Calculated properties

Within PBEsol, monoclinic Ag2BaS2SeSiTe (Cm, #8) is found to have a hole mass (harmonic mean over directions) of 0.411 m_e and a highest zone-centre vibration of the computed cell of 513.7 cm⁻¹.
SrZnO2 (R-3m) was studied in mBJ (remark: doubtful), where its hole mass (harmonic mean over directions) equals 1.169 m_e.
tetragonal CsLi2RbS2 (P4mm, #99) was studied in r2SCAN, where its hole mass (harmonic mean over directions) equals 1.185 m_e.
Within r2SCAN+D3(BJ)-ATM, triclinic Cl5FGaTl (P1, #1) (remark: doubtful) is found to have a hole mass (harmonic mean over directions) of 2.224 m_e.
Within PBEsol, tetragonal CsKS (P42/mmc, #131) is found to have a hole mass (harmonic mean over directions) of 1.805 m_e, a shear modulus (Hill average) of 5.42 GPa, a Young's modulus (Hill average) of 14.73 GPa, an elastic constant C11 of 26.30 GPa and an elastic constant C12 of 15.10 GPa.
KC2S2 (I4/mmm) was studied in r2SCAN+D3(BJ), where its hole mass (harmonic mean over directions) equals 1.119 m_e.
Within MVS, trigonal AlN2Y (P3m1, #156) is found to have a hole mass (harmonic mean over directions) of 1.799 m_e.
rhombohedral CaLi4Sb2 (R-3m, #166) was studied in PBEsol, where its hole mass (harmonic mean over directions) equals 0.265 m_e, its shear modulus (Hill average) equals 27.90 GPa, its Young's modulus (Hill average) equals 65.58 GPa, its elastic constant C11 equals 83.32 GPa and its elastic constant C12 equals 13.80 GPa.
Within HISS, trigonal Br6CaLaNa (P3, #143) (remark: doubtful) is found to have a hole mass (harmonic mean over directions) of 2.273 m_e.
rhombohedral Cd3Mg2S3Se2 (R3m, #160) was studied in r2SCAN+rVV10, where its hole mass (harmonic mean over directions) equals 0.425 m_e.
Within r2SCAN, GaIn2B2N5 (Cm) (remark: doubtful) is found to have a hole mass (harmonic mean over directions) of 0.378 m_e.
trigonal Li2TiF6 (lithium hexafluorotitanate) (P-31m, #162) was studied in TASK (remark: doubtful), where its hole mass (harmonic mean over directions) equals 2.436 m_e.
Within PBEsol, rhombohedral Li4Sb2Sr (R-3m, #166) is found to have a hole mass (harmonic mean over directions) of 0.286 m_e, a shear modulus (Hill average) of 26.81 GPa, a Young's modulus (Hill average) of 63.00 GPa, an elastic constant C11 of 79.89 GPa and an elastic constant C12 of 13.45 GPa.
Within PBEsol, triclinic BeCdS2Se3TeZn4 (P1, #1) is found to have a hole mass (harmonic mean over directions) of 0.284 m_e, a shear modulus (Hill average) of 28.92 GPa, a Young's modulus (Hill average) of 75.56 GPa, a highest zone-centre vibration of the computed cell of 497.3 cm⁻¹, an energy of mixing from Be2Zn4S2TeSe3 and Cd2Zn4S2TeSe3 in the C2 structure of -7.660 meV/atom and a Poisson's ratio (Hill average) of 0.306.
Within PBEsol, monoclinic AlGaInN5Sc2 (Cm, #8) is found to have a hole mass (harmonic mean over directions) of 0.639 m_e, a shear modulus (Hill average) of 121.3 GPa, a Young's modulus (Hill average) of 303.3 GPa, a highest zone-centre vibration of the computed cell of 673.9 cm⁻¹, an energy of mixing from Sc2InAl2N5 and Sc2InGa2N5 in the C2/m structure of 2.026 meV/atom and a Poisson's ratio (Hill average) of 0.251.
Within r2SCAN, cubic BaLa2Se4 (Fd-3m, #227) is found to have a hole mass (harmonic mean over directions) of 0.929 m_e.